Calculations on Al2GaRu3 [Cmmm, #65] with DFT-r2SCAN yield an interband part of Im ε(ω) at a photon energy of 3 eV of 12 and an interband part of Im ε(ω) at a photon energy of 5 eV of 5.6.
With DFT-r2SCAN, we obtain for InPdAu2 [F-43m, #216] an interband part of Im ε(ω) at a photon energy of 3 eV of 9.0 and an interband part of Im ε(ω) at a photon energy of 5 eV of 6.2.
Calculations on ordered Ba0.5Ca0.5Mg [P4/mmm, #123] with DFT-r2SCAN yield an interband part of Im ε(ω) at a photon energy of 3 eV of 5.5 and an interband part of Im ε(ω) at a photon energy of 5 eV of 2.2.
Calculations on Fe2Si3 [P-3m1] with DFT-r2SCAN yield an interband part of Im ε(ω) at a photon energy of 3 eV of 8.0 and an interband part of Im ε(ω) at a photon energy of 5 eV of 8.9.
With DFT-r2SCAN, we obtain for IrRu4Ti5 [P4/mmm, #123] an interband part of Im ε(ω) at a photon energy of 3 eV of 28 and an interband part of Im ε(ω) at a photon energy of 5 eV of 14.
With DFT-r2SCAN, we obtain for AlAg11Ca [C2/m, #12] an interband part of Im ε(ω) at a photon energy of 3 eV of 2.5 and an interband part of Im ε(ω) at a photon energy of 5 eV of 4.1.
With DFT-r2SCAN, we obtain for YPd3Pt2 [R-3m] an interband part of Im ε(ω) at a photon energy of 3 eV of 15 and an interband part of Im ε(ω) at a photon energy of 5 eV of 8.3.
Calculations on Zn5PdSr2 [Cmcm, #63] with DFT-r2SCAN yield an interband part of Im ε(ω) at a photon energy of 0.5 eV of 98, an interband part of Im ε(ω) at a photon energy of 0.75 eV of 69, an interband part of Im ε(ω) at a photon energy of 1 eV of 52, an interband part of Im ε(ω) at a photon energy of 1.25 eV of 37, an interband part of Im ε(ω) at a photon energy of 1.5 eV of 26 and an interband part of Im ε(ω) at a photon energy of 2 eV of 16.
With r2SCAN+rVV10, we obtain for Sr2CaAuN [P4/mmm] an interband part of Im ε(ω) at a photon energy of 0.5 eV of 69, an interband part of Im ε(ω) at a photon energy of 0.75 eV of 18, an interband part of Im ε(ω) at a photon energy of 1 eV of 8.2, an interband part of Im ε(ω) at a photon energy of 1.25 eV of 4.6, an interband part of Im ε(ω) at a photon energy of 1.5 eV of 3.3 and an interband part of Im ε(ω) at a photon energy of 2 eV of 3.1.
Calculations on Zn2MgSr [Pnma, #62] with DFT-r2SCAN yield an interband part of Im ε(ω) at a photon energy of 3 eV of 6.3 and an interband part of Im ε(ω) at a photon energy of 5 eV of 3.1.
With DFT-r2SCAN, we obtain for AuLaSi2 [Cmcm, #63] an interband part of Im ε(ω) at a photon energy of 0.5 eV of 49, an interband part of Im ε(ω) at a photon energy of 0.75 eV of 30, an interband part of Im ε(ω) at a photon energy of 1 eV of 25, an interband part of Im ε(ω) at a photon energy of 1.25 eV of 29, an interband part of Im ε(ω) at a photon energy of 1.5 eV of 24 and an interband part of Im ε(ω) at a photon energy of 2 eV of 20.
Calculations on RuCePO [P4/nmm, #129] with DFT-r2SCAN yield an interband part of Im ε(ω) at a photon energy of 0.5 eV of 24, an interband part of Im ε(ω) at a photon energy of 0.75 eV of 23, an interband part of Im ε(ω) at a photon energy of 1 eV of 14, an interband part of Im ε(ω) at a photon energy of 1.25 eV of 14, an interband part of Im ε(ω) at a photon energy of 1.5 eV of 17 and an interband part of Im ε(ω) at a photon energy of 2 eV of 12.
Calculations on Cu2NiTa [Pmmn, #59] with DFT-r2SCAN yield an interband part of Im ε(ω) at a photon energy of 0.5 eV of 33, an interband part of Im ε(ω) at a photon energy of 0.75 eV of 28, an interband part of Im ε(ω) at a photon energy of 1 eV of 24, an interband part of Im ε(ω) at a photon energy of 1.25 eV of 25, an interband part of Im ε(ω) at a photon energy of 1.5 eV of 26 and an interband part of Im ε(ω) at a photon energy of 2 eV of 22.
With DFT-r2SCAN, we obtain for Ir9Sc2La [R-3m, #166] an interband part of Im ε(ω) at a photon energy of 3 eV of 18 and an interband part of Im ε(ω) at a photon energy of 5 eV of 8.1.
With DFT-r2SCAN, we obtain for AlZn8Ag4 [Pmm2, #25] an interband part of Im ε(ω) at a photon energy of 0.5 eV of 147, an interband part of Im ε(ω) at a photon energy of 0.75 eV of 82, an interband part of Im ε(ω) at a photon energy of 1 eV of 39, an interband part of Im ε(ω) at a photon energy of 1.25 eV of 24, an interband part of Im ε(ω) at a photon energy of 1.5 eV of 18 and an interband part of Im ε(ω) at a photon energy of 2 eV of 18.
Calculations on Pd3SrB [I4mm, #107] with DFT-r2SCAN yield an interband part of Im ε(ω) at a photon energy of 3 eV of 13 and an interband part of Im ε(ω) at a photon energy of 5 eV of 5.0.
With DFT-r2SCAN, we obtain for W2Nb [I4/mmm, #139] an interband part of Im ε(ω) at a photon energy of 0.5 eV of 53, an interband part of Im ε(ω) at a photon energy of 0.75 eV of 49, an interband part of Im ε(ω) at a photon energy of 1 eV of 38, an interband part of Im ε(ω) at a photon energy of 1.25 eV of 33, an interband part of Im ε(ω) at a photon energy of 1.5 eV of 30 and an interband part of Im ε(ω) at a photon energy of 2 eV of 23.
With DFT-r2SCAN, we obtain for Al2Ca3Si4 [C2/m, #12] an interband part of Im ε(ω) at a photon energy of 3 eV of 21 and an interband part of Im ε(ω) at a photon energy of 5 eV of 7.2.
Calculations on Ca3Zn2In [Cmmm] with DFT-r2SCAN yield an interband part of Im ε(ω) at a photon energy of 0.5 eV of 43, an interband part of Im ε(ω) at a photon energy of 0.75 eV of 19, an interband part of Im ε(ω) at a photon energy of 1 eV of 12, an interband part of Im ε(ω) at a photon energy of 1.25 eV of 7.5, an interband part of Im ε(ω) at a photon energy of 1.5 eV of 7.7 and an interband part of Im ε(ω) at a photon energy of 2 eV of 11.
With DFT-r2SCAN, we obtain for GaNi6Te2 [I4mm, #107] an interband part of Im ε(ω) at a photon energy of 3 eV of 7.5 and an interband part of Im ε(ω) at a photon energy of 5 eV of 6.6.
With DFT-r2SCAN, we obtain for Ir5ZnAl4 [P4/mmm] an interband part of Im ε(ω) at a photon energy of 0.5 eV of 43, an interband part of Im ε(ω) at a photon energy of 0.75 eV of 21, an interband part of Im ε(ω) at a photon energy of 1 eV of 15, an interband part of Im ε(ω) at a photon energy of 1.25 eV of 19, an interband part of Im ε(ω) at a photon energy of 1.5 eV of 19 and an interband part of Im ε(ω) at a photon energy of 2 eV of 15.
Calculations on Zn2Pt7Sr3 [R-3m, #166] with DFT-r2SCAN yield an interband part of Im ε(ω) at a photon energy of 3 eV of 11 and an interband part of Im ε(ω) at a photon energy of 5 eV of 5.2.
With DFT-r2SCAN, we obtain for AlTa4C2 [Cmcm, #63] an interband part of Im ε(ω) at a photon energy of 0.5 eV of 58, an interband part of Im ε(ω) at a photon energy of 0.75 eV of 47, an interband part of Im ε(ω) at a photon energy of 1 eV of 33, an interband part of Im ε(ω) at a photon energy of 1.25 eV of 24, an interband part of Im ε(ω) at a photon energy of 1.5 eV of 23 and an interband part of Im ε(ω) at a photon energy of 2 eV of 22.
Calculations on Al2IrTi3N [Fd-3m, #227] with DFT-r2SCAN yield an interband part of Im ε(ω) at a photon energy of 3 eV of 12 and an interband part of Im ε(ω) at a photon energy of 5 eV of 9.8.
With DFT-r2SCAN, we obtain for ordered Zr0.5Ti0.5Ir [Cmcm, #63] an interband part of Im ε(ω) at a photon energy of 0.5 eV of 33, an interband part of Im ε(ω) at a photon energy of 0.75 eV of 23, an interband part of Im ε(ω) at a photon energy of 1 eV of 28, an interband part of Im ε(ω) at a photon energy of 1.25 eV of 29, an interband part of Im ε(ω) at a photon energy of 1.5 eV of 29 and an interband part of Im ε(ω) at a photon energy of 2 eV of 24.
With DFT-r2SCAN, we obtain for Au2PdLa2 [C2/m, #12] an interband part of Im ε(ω) at a photon energy of 0.5 eV of 75, an interband part of Im ε(ω) at a photon energy of 0.75 eV of 52, an interband part of Im ε(ω) at a photon energy of 1 eV of 35, an interband part of Im ε(ω) at a photon energy of 1.25 eV of 25, an interband part of Im ε(ω) at a photon energy of 1.5 eV of 20 and an interband part of Im ε(ω) at a photon energy of 2 eV of 11.
Calculations on CuPd2Sc [P4/mmm, #123] with DFT-r2SCAN yield an interband part of Im ε(ω) at a photon energy of 0.5 eV of 5.2, an interband part of Im ε(ω) at a photon energy of 0.75 eV of 15, an interband part of Im ε(ω) at a photon energy of 1 eV of 26, an interband part of Im ε(ω) at a photon energy of 1.25 eV of 36, an interband part of Im ε(ω) at a photon energy of 1.5 eV of 38 and an interband part of Im ε(ω) at a photon energy of 2 eV of 32.
Calculations on Ca2Ag3Zn4In [P-4m2] with DFT-r2SCAN yield an interband part of Im ε(ω) at a photon energy of 3 eV of 4.6 and an interband part of Im ε(ω) at a photon energy of 5 eV of 4.1.
With DFT-r2SCAN, we obtain for CaLi2 [Fd-3m, #227] an interband part of Im ε(ω) at a photon energy of 3 eV of 0.87 and an interband part of Im ε(ω) at a photon energy of 5 eV of 0.42.
With DFT-r2SCAN, we obtain for ZnPt14Nb [P4/mmm, #123] an interband part of Im ε(ω) at a photon energy of 3 eV of 14 and an interband part of Im ε(ω) at a photon energy of 5 eV of 6.1.
With DFT-r2SCAN, we obtain for Al10Sr7 [R-3m, #166] an interband part of Im ε(ω) at a photon energy of 3 eV of 13 and an interband part of Im ε(ω) at a photon energy of 5 eV of 4.6.
With r2SCAN+rVV10, we obtain for SnPb3Se4 [P4/mmm, #123] an interband part of Im ε(ω) at a photon energy of 3 eV of 36 and an interband part of Im ε(ω) at a photon energy of 5 eV of 4.2.